Computed values

[rev-vdW-DF2] Hf in place of one Si atom 3.1 Å below the Si-terminated C54-TiSi2(111) surface, axes a < b < c (remark: the clean surface is partly reconstructed): height of Hf above the clean surface's top atoms = -3.03 Å, displacement of Hf from the lattice site = 0.13 Å, distance from Hf to the nearest Si = 2.70 Å, distance from Hf to the nearest Ti = 2.74 Å, Bader charge of Hf = 0.92 e, largest displacement of a host atom = 0.31 Å